First-principles data

| Crystal | Theory | new Ni–I bond length in the first product [Å] | Mayer's bond order for the new nickel-iodine bond in the first-listed product | Hirshfeld charge of Ni in the first product [e] | Newly formed H–Cl bond distance in product 2 [Å] | H–Cl Mayer bond order in the second product (new bond) |
|---|---|---|---|---|---|---|
| protolytic elimination of HCl from NiCl2 + HI to form NiClI in the gas phase | ωB97X-D3(BJ) | 2.37 | 1.31 | 0.34 | 1.28 | 0.99 |